Calculated properties

Formula, Space group, Method, Small-sphere absorption in water over the 400–700 nm range [μm²/μm³], Small-sphere absorption in water over the 700–1350 nm range [μm²/μm³]
AuGeTe, #29, r2SCAN, 12, 4.4
TiRhPtSn, I-4m2, r2SCAN, 9.8, 4.5
CuSrP2, #42, r2SCAN, 13, 9.2
RhNi2Cr, #123, r2SCAN, 8.1, 3.6
MnVS4, C2/m, r2SCAN+rVV10, 14, 5.7
ZnV4C2S, #187, r2SCAN, 16, 4.8
CoTe, P63/mmc, r2SCAN, 16, 5.4
RuMgB, #70, r2SCAN, 15, 4.9
PdAsTe, P213, r2SCAN, 11, 5.9
Pd6Ca8Sr, #148, r2SCAN, 36, 5.8
IrZr2Si2, #127, r2SCAN, 9.3, 3.0
ZnPd3, #194, r2SCAN, 19, 4.7
CoMn3, #123, r2SCAN, 10, 5.7
Ti3ZrSe8, #166, r2SCAN+rVV10, 16, 3.0
K2Au, I4/mcm, r2SCAN, 26, 22
Sn3Rh4La2Ge, #115, r2SCAN, 21, 7.0
Ca2Rh4GeP3, P-4m2, r2SCAN, 25, 5.7
Ta2CsS4, #58, r2SCAN+rVV10, 5.2, 1.5
Pt4ZrLa2Ge3, #115, r2SCAN, 14, 8.2
AcThTe6, Amm2, r2SCAN+rVV10, 23, 3.8
ScAu3Zn2, P-3m1, r2SCAN, 22, 2.9
GaMg4Ge3, #25, r2SCAN, 7.3, 7.4
Ag5Mg, #38, r2SCAN, 21, 1.3
Y2Ni5Zn5, Pmmm, r2SCAN, 20, 4.6
ScInSn, Cmcm, r2SCAN, 13, 4.7
InPt7, #225, r2SCAN, 17, 2.5
RbAg2C2O6, #2, r2SCAN, 4.5, 10
In2Mg3Li3, #160, r2SCAN, 6.6, 6.8
Ga6RuCa2, #164, r2SCAN, 15, 3.4
CoNiTe4, #12, r2SCAN+rVV10, 18, 4.8
Ir2Zr3Y2, #12, r2SCAN, 16, 5.4
Pt9Ti2Sc, #123, r2SCAN, 6.6, 2.6